Computed values

At the GGA-PBEsol level, Zr on Al's site at the 1/2⟨110⟩ 60° dislocation in Al (space group Fm-3m) (Burgers vector 1/2⟨110⟩, line along ⟨110⟩, glide plane (111), one defect per 8.5 Å of line) shows a distance from Zr to its nearest atom (at the core) of 2.79 Å, a Löwdin charge of Zr (at the core) of 0.18 e, a distance of its best site from the core's centre of 2.8 Å and an excess Voronoi volume of its best site in the clean core of 8.2 %.